Simulation summary

Compound; Space group; Case; Functional; Calculated band gap [eV]
CO₂; Cc, no. 9; -; r²SCAN; 7.89
AlAs₂Ga₂P; P3m1, no. 156; at a pressure of 3 GPa; revPBE0; 2.64
mu-Co₇Nb₆; R3̄m, no. 166; at a pressure of 10 GPa; GGA-PBEsol; 0.00
Nb7Co; Im-3m; -; r²SCAN-L; 0.00
InPS; C2/m, no. 12; -; HSE06+D3(BJ); 1.56
AgC₂KN₂; R3̄m, no. 166; uniaxial strain ∥ [11̄00]: -3%; DD-RSH-CAM; 7.04
PbTe₂Zn; I4̄2d, no. 122; -; LDA; 0.67
ZrSi3C4; Amm2; on the lattice of TiSi3C4; sX-LDA; 1.15
Ge₃Ni₂Zr; I4/mmm, no. 139; -; r²SCAN; 0.00
PdAu5Zn4; Cmmm; -; r²SCAN; 0.00
PbAuBiSe3; P21/m; -; HSE; 0.00
C₄H₂₀B₄Cl₂N₂O₆; P1̄, no. 2; at a pressure of 2 GPa; r²SCAN+D3(BJ); 4.22
Au₂Ga₂In; P6₃/mmc, no. 194; uniaxially strained by +3% along [0001], zero transverse strain; optB86b-vdW; 0.00
AsBi₃S₃Te₃; Pm, no. 6; -; HSE; 0.70
CuSe; I4/m; on the lattice of AuSe; N12; 0.00
RbVN2; Fd-3m; on the lattice of CsVN2; HSE; 1.23